With HISS, we obtain for an O vacancy with added N near the interface of amorphous HfO2 on amorphous In2O3 (5.4 Å into the amorphous HfO2 from interface 1) (remark: one site in one model; shallow levels aren't counted; the defect moves or rebonds away from this site; includes a wider rearrangement of the stack) an equilibrium trap charge state with EF at Ev of a-In2O3 of 4 e and a thermodynamically stable charge state for EF at the a-In2O3 CBM of -1 e.